DFT results

With vdW-DF3-opt2, we obtain for the (100) surface of Ir4Ni [I4/m] (6.0 Å film) a density of states within about 0.2 eV of the Fermi level of 1.562 states/eV per atom.

With r2SCAN, we obtain for the rhombohedral TaCaN2(11-20) surface [R-3m] (9.4 Å film) a density of states within about 0.2 eV of the Fermi level of 0.231 states/eV per atom.

Calculations on the tetragonal LaCaBa(100) surface [P4/nmm] (5.9 Å film) with HSE06 (remark: doubtful) yield a density of states within about 0.2 eV of the Fermi level of 1.218 states/eV per atom.

With r2SCAN, we obtain for tetragonal RhTi2 [I4/mmm] a density of states within about 0.2 eV of the Fermi level of 0.433 states/eV per atom and a mean Fermi velocity of 4.308 10⁵ m/s.